[r²SCAN+rVV10//rev-vdW-DF2] adsorbed AlHBr2 on the Al-terminated ZrAl3(110) slab in the D0₂₃ structure (remark: the same calculation in rev-vdW-DF2 missed its lab check on binding energies): G_ads (harmonic), 10 Pa, 200 °C = -1.20 eV, G_ads (harmonic), 10 Pa, 300 °C = -0.93 eV, G_ads (harmonic), 10 Pa, 400 °C = -0.67 eV